ZrRb2ClI3Br2 in No. 8 / B3PW91 / cell volume per atom: 43.2 Å3/atom
LiNCO in R-3 / vdW-DF3-opt1 / cell volume per atom: 12.8 Å3/atom
Nb4GePN2 in P-6m2 / HSE06 hybrid DFT / cell volume per atom: 13.5 Å3/atom
Al2S2ClBr in Cm / rVV10 / cell volume per atom: 25.0 Å3/atom
Y3PdAg2 in P4/mmm / DFT (PBEsol) / cell volume per atom: 22.2 Å3/atom
AgBa2 in No. 38 / DFT (PBEsol) / cell volume per atom: 44.3 Å3/atom
LiNaH4O2BrI in No. 6, at 8 GPa / HSE06 hybrid DFT / cell volume per atom: 12.5 Å3/atom
NbAlO4 in No. 65, +3% uniaxial strain along [100] / MACE-MPA-0+D3(BJ) (machine-learned potential) / cell volume per atom: 10.8 Å3/atom
Al3SbS4Se2 in No. 8 / r2SCAN meta-GGA / cell volume per atom: 26.3 Å3/atom
SnCdK2S4 in No. 82, at 0.5 GPa / optB88-vdW / cell volume per atom: 28.3 Å3/atom
Zr2ZnN in R-3m / DFT-LDA / cell volume per atom: 15.4 Å3/atom
Cs2ThBrCl4I in I4mm / r2SCAN meta-GGA / cell volume per atom: 39.2 Å3/atom